First-principles data

| compound | symmetry | system | method | remark | theoretical band gap [eV] | observed |
|---|---|---|---|---|---|---|
| Ni3Ge | - | (100) film, about 9 Å thick, with Ru for the outermost Ni | HSE06 | - | 0.00 | - |
| InGa2BAs4 | Cm | (010) surface, 5.9 Å film | GGA-PBEsol | doubtful: the gap is so narrow that the bands may be crossed or inverted | 0.04 | - |
| PtCoGa | No. 2 | - | HSE06 | - | 0.00 | - |
| Pd₈SnSb₂ (100) | No. 12 | slab thickness = 13.8 Å | r²SCAN | - | 0.00 | - |
| CaBiO₂I (100) | No. 107 | slab thickness = 8.0 Å | HISS+SOC | - | 2.86 | - |
| LaPtBi (11-20) | No. 186 | slab thickness = 9.4 Å | v2-sregTM | - | 0.31 | - |
| Y3PdAg2 | P4/mmm | (110) surface, 10.0 Å film | HSE06 | - | 0.00 | - |
| MoCo₅ | No. 189 | - | LDA | - | 0.00 | - |
| GaAlS3 | Cmc21 | - | HSEsol | - | 3.52 | - |
| SrCa₂MgAu₄ (10-10) | No. 166 | slab thickness = 5.7 Å | HSE06 | - | 0.00 | - |
| Rb₂Te₅ (001) | No. 12 | slab thickness = 10.2 Å | GW (G0W0@r2SCAN) | - | 1.88 | - |
| MgScPt₆ | No. 123 | - | HSEsol | - | 0.00 | - |
| WSi₂O₆ | No. 15 | - | BLYP | - | 0.23 | - |
| TlHfSe₂Cl (001) | No. 11 | slab thickness = 8.5 Å | HSE06 | - | 1.99 | - |
| Ca2B2SiO7 | P-421m | - | GGA-PBEsol | - | 5.83 | - |
| CuSn₂GaO₄ (100) | No. 12 | slab thickness = 16.9 Å | HSE06 | - | 1.96 | - |
| MgLaPd₂Al (100) | No. 129 | slab thickness = 6.4 Å | HSE06 | - | 0.00 | - |
| CdAs₂ (001) | No. 92 | slab thickness = 10.3 Å | r2SCAN+D3(BJ) | - | 1.35 | bulk CdAs2 (I4122): band gap 1.0 eV (approximate value, crystalline) |
| Ni2Sn3 | P63/mmc | - | HSE06 | - | 0.00 | - |
| ScSH (11-20) | No. 187 | slab thickness = 3.5 Å | r²SCAN | - | 0.74 | - |
| Sr₈BiSb₂AsBr₄ | No. 6 | - | r²SCAN | - | 1.19 | - |
| LiBa2Sr2B3N6 | Fmmm | - | HSE06 | - | 3.31 | - |
| Sc₂Zr₂Ag (110) | No. 139 | slab thickness = 9.0 Å | v2-sregTM | - | 0.00 | - |
| Pd2CuSn4 | C2/m | - | HSE06 | - | 0.00 | - |